Formula & System & Method & Remark & Result \\
\hline
Ru (0001), bare & reaction [C6H5FN]* + Ru(tmm)(CO)3 → [C6H5FN]Ru(tmm)(CO)2* + CO (Ru(tmm)(CO)3 = tricarbonyl(trimethylenemethane)ruthenium) at a full inhibitor layer of FC6H4NH2 (bound by FC6H4NH2 → C6H5NF* + ½ H2; 2.5 per nm²), less one molecule per cell,, 1.57 nm² cell & rev-vdW-DF2//r²SCAN+rVV10 & not checked against measurements & energy of the adsorbed products relative to the separated reactants -0.91 eV; ΔE$_r$ for non-interacting reactants going to non-interacting products 0.85 eV \\
bare TiN(100) surface & reaction ZrCl4 → ZrCl3* + Cl* at a full inhibitor layer of aniline (bound by aniline → C6H6N* + ½ H2; 4.5 per nm²), less one molecule per cell,, 1.78 nm² cell & r²SCAN+rVV10 & not checked against measurements; its electronic state is in doubt & energy of the adsorbed products relative to the separated reactants -1.30 eV \\
amorphous HfO2 with 6.7 OH per nm² & reaction O-[C6H12BO2]* + HfCl4 → O-HfCl3* + [C6H12BO2]Cl at a full inhibitor layer of pinacolborane (bound by HBpin + H* → BC6H12O2* + H2; 3.3 per nm²), 1.19 nm² cell & optB88-vdW//r²SCAN+rVV10 & not checked against measurements; a surface atom is drawn up, over an unknown barrier; includes a rearrangement of the surface; one patch of a glass that a learned potential made; other bonds change too & energy of the adsorbed products relative to the separated reactants -0.13 eV; ΔE$_r$ for non-interacting reactants going to non-interacting products 0.20 eV \\
4H-SiC(0001) with each outermost Si atom capped by a single OH & (1-ethyl-1,4-cyclohexadiene)(ethylbenzene)ruthenium adsorbed, 0.98 nm² cell & r²SCAN+rVV10 & crowded by its periodic images; on the hexagonally stacked one of this polytype's two terraces & d$_{min}$(H_mol–H_surf) 2.04 Å; percentage elongation of the most stretched Ru-C bond of the adsorbate 3 %; net Bader charge on the adsorbed molecule 0.02 e \\
W(110), with half a layer of O in threefold hollows (2×1) & MoCl5 adsorbed, 1.13 nm² cell & transition-state theory on optB88-vdW//r²SCAN+rVV10 & not checked against measurements & activation energy of non-dissociative desorption at 250 °C (Arrhenius) 1.87 eV; log10(k$_{des}$/s⁻¹) for molecular desorption at 150 °C -5.0; log10(k$_{des}$/s⁻¹) for molecular desorption at 250 °C -0.7; log10(k$_{des}$/s⁻¹) for molecular desorption at 350 °C 2.2; log10(k$_{des}$/s⁻¹) for molecular desorption at 450 °C 4.2 \\
Cu (110), bare & reaction Ru(tmm)(CO)3 → Ru(CO)3* + tmm* (Ru(tmm)(CO)3 = tricarbonyl(trimethylenemethane)ruthenium), 1.08 nm² cell, gas at 10 Pa & transition-state theory on optB88-vdW//r²SCAN+rVV10 & r2SCAN+rVV10 missed its lab check on sticking probabilities; a higher saddle may lie on the way; crowded by its periodic images; the adsorbed molecule has a nearly broken bond; the product can fall back, so it assumes a further step that takes 1 s & log10 of the site-normalized net reaction rate in s⁻¹ at 150 °C, with competing channels neglected 4.1; log10 of the site-normalized net reaction rate in s⁻¹ at 250 °C, with competing channels neglected 3.8; log10 of the site-normalized net reaction rate in s⁻¹ at 350 °C, with competing channels neglected 3.4; log10 of the site-normalized net reaction rate in s⁻¹ at 450 °C, with competing channels neglected 2.8 \\
a-SiO$_2$ (4.1 OH/nm²) & reaction Ru(tmm)(CO)3 → Ru(tmm)(CO)2* + CO (Ru(tmm)(CO)3 = tricarbonyl(trimethylenemethane)ruthenium) at a full inhibitor layer of (dimethylamino)dimethyl(octyl)silane (bound by SiMe2(nOct)(NMe2) + H* → SiC10H23* + C2H7N; 2.8 per nm²), less one molecule per cell,, 1.45 nm² cell & r²SCAN+rVV10 & not checked against measurements; an unconfirmed saddle; one patch of a glass that a learned potential made; the reference layer relaxed to a lower form; the slab has a lower form & E$_{TS}$ − E(separated reactants) 1.22 eV; activation energy from the adsorbed state 1.92 eV; transition-state destabilization by the inhibitor (positive if raised), inhibited minus uninhibited surface at their respective best sites 0.18 eV \\
bare Mo(110) & reaction MoF6 → MoF5* + F* at a full inhibitor layer of butylphosphonic acid (bound by BuPO3H2 → PC4H10O3* + ½ H2; 5.9 per nm²), 1.54 nm² cell, gas at 10 Pa & transition-state theory on optB88-vdW//r²SCAN+rVV10 & not checked against measurements; a structure isn't fully relaxed; each molecule is taken to wait as the bound ion; from a constrained structure, not a true saddle; its electronic state is in doubt; the adsorbed precursor is ionized, so this holds only at about one per cell; the final products' energy is unknown; the inhibitors move aside, over an unknown barrier; with estimated vibrations & log10 of the site-normalized net reaction rate in s⁻¹ at 250 °C, with competing channels neglected -49.6; log10 of the site-normalized net reaction rate in s⁻¹ at 400 °C, with competing channels neglected -37.1; log10 of the site-normalized net reaction rate in s⁻¹ at 550 °C, with competing channels neglected -30.1 \\
wurtzite CoO(0001) with 5.7 bridging OH per nm² (a model of native cobalt oxide) & bis(ethylcyclopentadienyl)ruthenium adsorbed on a full inhibitor layer of 3-hexyne (bound by hexyne + H* → C6H11*; 2.8 per nm²), less one molecule per cell,, 1.40 nm² cell & r²SCAN+rVV10 & not checked against measurements & E$_{ads}$ of the molecule (negative = bound) -0.93 eV \\
Si(100)-(2×1) with one Si–OH and one Si–H per dimer and all Si–OH sites along the same edge of the row & reaction Si-H* + Hf(NEtMe)4 → Si-Hf(NEtMe)3* + HNEtMe (Hf(NEtMe)4 = tetrakis(ethylmethylamido)hafnium), 1.18 nm² cell & r²SCAN+rVV10 & not checked against measurements & energy of the adsorbed products relative to the separated reactants -0.56 eV; ΔE$_r$ for non-interacting reactants going to non-interacting products -0.21 eV; energy required to desorb the gaseous product 0.35 eV \\
hydrogen-passivated Si$_{0.5}$Ge$_{0.5}$(100)-(2×1) surface with a single H on every dimer atom & reaction Ge-H* + MoOCl4 → Ge-MoOCl3* + HCl, 1.22 nm² cell & HSE06-D3(BJ)//r²SCAN+rVV10 & r2SCAN+rVV10 missed its lab check on barriers; its electronic state is in doubt; one random arrangement of the alloy & E$_{TS}$ − E(separated reactants) -0.07 eV \\
amorphous WO3 with 4.1 OH per nm² (a model of tungsten's native oxide), carrying the product of O-H* + Ru(EtCp)(dmpd) → O-Ru(EtCp)* + Hdmpd & reaction Ru(EtCp)* + H2 → RuH(EtCp)* + H* (with that H on an atom that held the fragment), 1.46 nm² cell, gas at 10 Pa & transition-state theory on HSE06-D3(BJ)//r²SCAN+rVV10 & not checked against measurements; its electronic state is in doubt; one patch of a glass that a learned potential made; the adsorbed and transition states count from slightly different forms of the surface; the precursor's own reaction is doubtful; the product can fall back, so it assumes a further step that takes 1 s; the reference surface relaxed to a lower form & log10 of the site-normalized net reaction rate in s⁻¹ at 150 °C, with competing channels neglected -15.2; log10 of the site-normalized net reaction rate in s⁻¹ at 250 °C, with competing channels neglected -14.3; log10 of the site-normalized net reaction rate in s⁻¹ at 350 °C, with competing channels neglected -13.7; log10 of the site-normalized net reaction rate in s⁻¹ at 450 °C, with competing channels neglected -13.2 \\
Cu2O(100) with 5.6 bridging OH per nm² (a model of copper's native oxide), carrying the product of O-H* + Mo(NtBu)2(NMe2)2 → O-Mo(NtBu)2(NMe2)* + HNMe2 & H2 adsorbed, 1.43 nm² cell & transition-state theory on HSE06-D3(BJ)//r²SCAN+rVV10 & not checked against measurements & log10(k$_{des}$/s⁻¹) for molecular desorption at 150 °C 12.8; log10(k$_{des}$/s⁻¹) for molecular desorption at 250 °C 12.9; log10(k$_{des}$/s⁻¹) for molecular desorption at 350 °C 12.9; log10(k$_{des}$/s⁻¹) for molecular desorption at 450 °C 12.9 \\
amorphous Si$_3$N$_4$ functionalized with fluorine at 4.3 atoms/nm² and NH at 4.3 groups/nm² & reaction Ru(EtCp)2 → Ru(EtCp)* + EtCp* (opening one of the surface's Si-N bonds; Ru(EtCp)2 = bis(ethylcyclopentadienyl)ruthenium), 1.16 nm² cell & optB88-vdW//r²SCAN+rVV10 & r2SCAN+rVV10 missed its lab check on barriers; crowded by its periodic images; its edge-sharing tetrahedra may be unusually reactive; one patch of a glass that a learned potential made; the slab has a lower form & activation energy from the adsorbed state 2.78 eV \\
hydroxylated monoclinic ZrO$_2$ ($\bar{1}$11) surface with a bridging OH density of 4.5 nm⁻² & reaction O-H* + MoO2(acac)2 → O-MoO(OH)(acac)2* (MoO2(acac)2 = bis(acetylacetonato)dioxomolybdenum), 1.33 nm² cell & optB88-vdW//r²SCAN+rVV10 & r2SCAN+rVV10 missed its lab check on barriers; crowded by its periodic images & E$_{TS}$ − E(separated reactants) -0.67 eV \\
a-Al$_2$O$_3$ (7.2 OH/nm²) & reaction O-H* + AlMe2(OiPr) → O-AlMe2* + iPrOH (AlMe2(OiPr) = isopropoxodimethylaluminium) at a full inhibitor layer of (dimethylamino)trimethylsilane (bound by SiMe3(NMe2) + H* → SiC3H9* + C2H7N; 2.7 per nm²), 1.11 nm² cell, gas at 10 Pa & transition-state theory on r²SCAN+rVV10 & not checked against measurements; one patch of a glass that a learned potential made; the slab has a lower form; the top may be a constrained point on the way into the layer; with estimated vibrations & log10 of the site-normalized net reaction rate in s⁻¹ at 150 °C, with competing channels neglected -1.4; log10 of the site-normalized net reaction rate in s⁻¹ at 250 °C, with competing channels neglected -2.0; log10 of the site-normalized net reaction rate in s⁻¹ at 350 °C, with competing channels neglected -2.4 \\
amorphous MoO$_3$ surface bearing 4.1 OH groups per square nanometer, a model of the native oxide on Mo metal & reaction C2H5O* + H2 → EtOH + H* at a full inhibitor layer of ethanol (bound by EtOH + OH* → C2H5O* + H2O; 3.4 per nm²), 1.46 nm² cell, gas at 10 Pa & transition-state theory on rev-vdW-DF2//r²SCAN+rVV10 & r2SCAN+rVV10 missed its lab check on layers' densities and losses; one patch of a glass that a learned potential made; the loss may only thin the layer & log10 of the site-normalized net reaction rate in s⁻¹ at 150 °C, with competing channels neglected -15.7; log10 of the site-normalized net reaction rate in s⁻¹ at 250 °C, with competing channels neglected -12.1; log10 of the site-normalized net reaction rate in s⁻¹ at 350 °C, with competing channels neglected -9.8; log10 of the site-normalized net reaction rate in s⁻¹ at 450 °C, with competing channels neglected -8.2 \\
bare TiSi$_2$(001) in the C54 phase & reaction [C2H5O]* + MoCl5 → Cl* + [C2H5O]MoCl4* at a full inhibitor layer of ethanol (bound by EtOH → C2H5O* + H*; 5.1 per nm²), less one molecule per cell,, 1.57 nm² cell & optB88-vdW//r²SCAN+rVV10 & not checked against measurements; from a constrained structure, not a true saddle; the slab has a lower form & E$_{TS}$ − E(separated reactants) -1.37 eV; activation energy from the adsorbed state 1.13 eV \\
hydroxyl-covered hexagonal La$_2$O$_3$(0001) (OH coverage 10.0 nm⁻²) & MoO2Cl2 adsorbed on a full inhibitor layer of butanethiol (bound by BuSH + OH* → C4H9S* + H2O; 5.8 per nm²), less one molecule per cell,, 1.20 nm² cell, gas at 10 Pa & transition-state theory on r²SCAN+rVV10 & not checked against measurements; the slab has a lower form; the surface has many forms, and lower ones may exist; with estimated vibrations & log10(equilibrium coverage) of the molecularly adsorbed species at 400 °C, as a fraction of sites and with reactions neglected -9.5 \\
Pt (111), bare & reaction C6H9* + H2 → hexyne + H* at a full inhibitor layer of 3-hexyne (bound by hexyne → C6H9* + ½ H2; 3.0 per nm²), 1.67 nm² cell, gas at 10 Pa & transition-state theory on r²SCAN+rVV10 & this method missed its lab check on layers' densities and losses & activation energy for reaction out of the adsorbed state from the Arrhenius equation at 250 °C 0.55 eV; log10 of the forward prefactor in s⁻¹ at 250 °C, with the adsorbed state as the initial state 10.4; log10 of the rate constant from the adsorbed state in s⁻¹ at 250 °C 5.1; log k$_b$ (base 10, backward reaction, s⁻¹) at 250 °C 1.1; E$_A$ (Arrhenius) for volatile product desorption at 250 °C 2.36 eV; lg(A/s⁻¹), desorption of the gaseous product, T = 250 °C 20.4 \\